- Fr2RbNbTe4 (space group I-42m, no. 121): DFT (r2SCAN) electron effective mass 0.85 m0
- YScNb2O8 (space group I-4, no. 82): HLE16 electron effective mass 7.30 m0
- InSbSe (space group Pm, no. 6): GAM electron effective mass 0.36 m0
- SrMg5Se5S (space group Cm, no. 8): DFT (r2SCAN) electron effective mass 0.40 m0
- InAlSe3 (space group R3m, no. 160), sheet, 1-layer slab: HSEsol electron effective mass 0.18 m0
- K2AuIBr4 (space group C2/m): r2SCAN+rVV10 (remark: doubtful) electron effective mass 0.18 m0
- Sr2AuN (space group R-3m): vdW-DF2 electron effective mass 0.16 m0
- Rb4Mg2IClBr6 (space group C2/m): EV93 electron effective mass 0.43 m0
- Ca5MgTe6 (space group C2/m): hybrid DFT (HSE06) (remark: doubtful) electron effective mass 0.35 m0
- MgPbBr4 (space group P2/m): r2SCAN+rVV10 (remark: doubtful) electron effective mass 0.58 m0
- K2CdSnS4 (space group I-42m, no. 121): vdW-DF-cx electron effective mass 0.31 m0
- Tl2PbI4 (space group C2/m, no. 12): DFT (LDA) electron effective mass 0.33 m0